DFT results

ordered CdSe₀.₅Te₀.₅ (P3m1), +3% biaxial strain parallel to (112̄0); hybrid DFT (HSE06); calculated smallest direct gap 0.734 eV; energy relative to the unstrained cell 11.56 meV/atom; mean in-plane stress, positive in tension 2.047 GPa
C₆H₈N₂ (P2₁/c), pressure: 4.5 GPa; HSE06+D3(BJ); calculated smallest direct gap 3.879 eV